| Crystal | Symmetry | Theory | Result |
|---|---|---|---|
| Al5AsSe4 | Immm | HSE06 | calculated band gap 0.00 eV |
| Pd1 Rh5 Y6 | #65 | PET-OMat-S (machine-learned potential) | lowest optical phonon at the zone centre (negative if imaginary) 71.93 cm⁻¹ |